Computed values

r2SCAN+U gives triclinic Sm4Ni4O11 (P-1, #2) (remark: 4f moments left out) a total magnetic moment per atom of 0.21 μB/atom.

r2SCAN gives trigonal CuAuI2 (P3121, #152) a cell volume per atom of 31.3 Å3/atom.

r2SCAN predicts that tetragonal CaMn2Pt2 (I4/mmm, #139) has a total magnetic moment per atom of 0.00 μB/atom.

r2SCAN+rVV10 gives Ti3TaS2 (P4mm) a ρ of 6.61 g/cm3, an energy relative to competing phases of 158 meV/atom, a cohesive energy of 5.91 eV per atom and a total density of states (TDOS) at EF of 0.77 per eV per atom.

r2SCAN+D4 gives monoclinic trifluorophosphine sulfide (PSF3) (P21/c, #14) an enthalpy of formation of -2.12 eV per atom.

PBE predicts that orthorhombic Pr4SbO4I (Cmmm, #65) (remark: 4f moments left out) has a total magnetic moment per atom of 0.00 μB/atom.

r2SCAN+U gives LiVO2(SO4) (Pna21) a cell volume per atom of 12.3 Å3/atom.

rev-vdW-DF2 gives rhombohedral thallium hydroxide (TlOH) (R-3m, #166) an enthalpy of formation of -0.81 eV per atom. Measurements on TlOH (phase not stated) find a formation enthalpy of -56.9 kcal/mol (298 K).

HSE06 gives orthorhombic KLuZnSe3 (Cmcm, #63) a computed VBM–CBM gap of 3.06 eV.

r2SCAN+U predicts that orthorhombic Na2CrO3 (Fddd, #70) has a maximum magnetic moment on an individual atom of 1.72 μB, a magnetization of 0.00 T and an energy by which FM order is favored over the best competing order of -9 meV per magnetic atom.

r2SCAN gives monoclinic palladous chloride (PdCl2) (C2/m, #12) a total magnetic moment per atom of 0.00 μB/atom.

r2SCAN+rVV10 predicts that trigonal calcium iodate (Ca(IO3)2) (P-3, #147) has an enthalpy of formation of -1.14 eV per atom. As measured, Ca(IO3)2 (P21/c) has a formation enthalpy of -1002.5 kJ/mol (single crystal, 298 K).